Calculated properties

| Compound | Symmetry | Method | R(58.4 nm) from TDDFT [%] | R(30.4 nm) from TDDFT [%] | TDDFT absorption depth at 58.4 nm [nm] | TDDFT absorption depth at 30.4 nm [nm] |
|---|---|---|---|---|---|---|
| V$_2$Si$_2$O$_7$ | Fd$\bar{3}$m, No. 227 | r2SCAN meta-GGA | 19.4 | 1.34 | 5.3 | 14.2 |
| alpha-cristobalite SiO$_2$ | P4$_1$2$_1$2, No. 92 | r2SCAN meta-GGA | 7.6 | 0.43 | 9.3 | 27.7 |
| GaMo$_5$C$_2$ | Immm, No. 71 | DFT-LDA | 26.9 | 2.83 | 6.8 | 7.1 |
| Ir$_4$ZrMg$_3$ | P4/mmm, No. 123 | r2SCAN meta-GGA | 13.3 | 1.31 | 8.1 | 14.3 |